{"formula": "cubic CrCu₆O₈", "sg": "No. 225", "xc": "r2SCAN+U", "lead of parallel spins over the best other order [meV per magnetic atom]": -33.7}